DFT results

rev-vdW-DF2 on r²SCAN+rVV10 geometries run on one Re atom on free-standing graphene with a four-atom hole (one C and its three neighbours) whose 6 rim atoms each carry one H (remark: the same calculation in r2SCAN+rVV10 missed its lab check; a lower state that displaces an atom of the sheet isn't counted) finished: energy relative to an adatom on the pristine sheet (at its deepest site) = -2.07 eV